First-principles data

wurtzite indium(III) nitride in #186 by WC → bulk modulus 122 GPa [observed: bulk modulus = 144 GPa (wurtzite, X-ray diffraction)]
AlSb in F-43m, on the lattice of GaSb by MACE-MPA-0+D3(BJ) (machine-learned potential) → bulk modulus 64 GPa [observed: unstrained AlSb (sphalerite, F-43m): bulk modulus = 59.3 GPa (300 K, from elastic constants, ultrasonic wave propagation)]
GaAl2Sb3 in I-4m2 by PET-OMat-S (machine-learned potential) → bulk modulus 48 GPa
ScSb3Se4Te2 in #160 by MACE-MPA-0+D3(BJ) (machine-learned potential) → bulk modulus 31 GPa
ZrTaGe2 in Pmmm, on the lattice of ZrTaSi2 by PET-OMAD-S (machine-learned potential) → bulk modulus 188 GPa
MgS in F-43m by GGA-PBE → bulk modulus 56 GPa [observed: MgS (Fm-3m): bulk modulus = 78.9 GPa]
hexagonal titanium diboride by GGA-PBE → bulk modulus 253 GPa [observed: bulk modulus = 256 GPa (hexagonal, from single-crystal elastic constants)]
Ba4Co2P3Cl3 in #12 by SevenNet-l3i5 (machine-learned potential) → bulk modulus 32 GPa
CuAl3 in #12 by GGA-PBEsol → bulk modulus 100 GPa
Be2PI in #156 by LDA → bulk modulus 48 GPa
zinc-blende InSb in F-43m by GGA-PBE → bulk modulus 37 GPa [observed: bulk modulus = 48.3 GPa (zincblende)]
AlAs (aluminium arsenide) in #205 by r²SCAN → bulk modulus 74 GPa [observed: AlAs (F-43m): bulk modulus = 77.2 GPa]
Li2SeO3 in #9 by MACE-MPA-0 (machine-learned potential) → bulk modulus 51 GPa
SnC7 in #215 by GGA-PBE → bulk modulus 265 GPa
WReS6 in #83 by MACE-MPA-0 (machine-learned potential) → bulk modulus 86 GPa
HfZrSnS6 in P3m1 by SevenNet-0 (machine-learned potential) → bulk modulus 89 GPa